Calculated properties

formula, symmetry, system, functional, V/N [Å3/atom]
Ca2TiGeN4, I-4, -3% uniaxial strain along [100], PBEsol, 13.8
Ba2HfReO6, P4/mmm, -, LDA, 13.3